DFT results

Formula	Space group	Case	Method	Remark	Quadrupole coupling eQVzz/h of ¹¹⁵In [MHz]	Net spin on the atom (in its Voronoi cell) [electrons]
bixbyite indium oxide	Ia3̄, no. 206	V_In–Mo_In center, charge +1, spin 1/2, on the In site with 6 O at a mean 2.18 Å and the In site with 6 O at a mean 2.19 Å, about C1 symmetry, nucleus: In with 6 O at 2.13 to 2.22 Å, 4.16 Å from the atom with the most spin	r2SCAN on HSE06 geometries	this charge is never the stable one	156	0.000